Simulation summary

Calculations on neptunium trihydride (NpH$_{3}$) (space group P$\bar{3}$m1, No. 164) (+3.6% biaxial (0001) strain at constant perpendicular cell length) with r2SCAN yield a magnetization M of 0.0 μB/atom.
Calculations on ordered Ga$_{0.5}$Al$_{0.5}$Te (space group P$\bar{6}$m2, No. 187) with r²SCAN+D3(BJ) yield a harmonic mean of the directional hole effective masses of 0.307 m₀, a Voigt–Reuss–Hill shear modulus of 15.57 GPa, an isotropic Young's modulus in the Voigt–Reuss–Hill (VRH) scheme of 38.60 GPa, a C$_{11}$ of 77.20 GPa and a C$_{12}$ of 21.95 GPa.
Calculations on LuCuBi$_{2}$ (space group P4/nmm, No. 129) (in the LuCuSb$_{2}$ lattice) with SG4 yield a DOS within ~0.2 eV of E$_{F}$ of 0.260 states/eV per atom.
Calculations on Pd$_{4}$AuIn (space group C2/m, No. 12) with PBEsol yield a heat of formation of -0.3 eV/atom.
With r²SCAN+rVV10, we obtain for carbon diselenide (CSe$_{2}$) (space group Pa$\bar{3}$, No. 205) (pressure: 0.5 GPa) a harmonic mean of the directional hole effective masses of 1.044 m₀.
Calculations on LaRhH$_{6}$ (space group R$\bar{3}$m, No. 166) with PBEsol yield a harmonic mean of the directional hole effective masses of 0.392 m₀, a Voigt–Reuss–Hill shear modulus of 47.49 GPa, an isotropic Young's modulus in the Voigt–Reuss–Hill (VRH) scheme of 116.7 GPa, a C$_{11}$ of 152.4 GPa and a C$_{12}$ of 40.18 GPa.
Calculations on Ba$_{2}$HgS$_{3}$ (space group Pnma, No. 62) with PET-OMat-S (machine-learned potential) yield a cell volume per atom of 29 Å³/atom.
Calculations on C5H9Cl4Hg2NO2 (space group P1) with GAM yield an effective mass of electrons of 1.00 m₀.
Calculations on C10H8BrP3O2 (space group P21/m) with r²SCAN+D3(BJ) yield an effective mass of electrons of 2.26 m₀.
Calculations on B2 CoFe (space group Pm$\bar{3}$m, No. 221) ((110) plane strained biaxially by +1.5%) with HSE06 yield a calculated energy band gap of 0.0 eV. In the lab, unstrained CoFe (phase not stated) shows a band gap of 0 eV (metallic, no gap).
With HSE03, we obtain for Hf4Mn2Ir4NiPtAl4 (space group I-42m) a DOS within ~0.4 eV of E$_{F}$ of 0.245 states/eV per atom.
Calculations on Mg2Pd5P2 (space group P4/mmm) with PBEsol yield a B$_{0}$ of 147 GPa.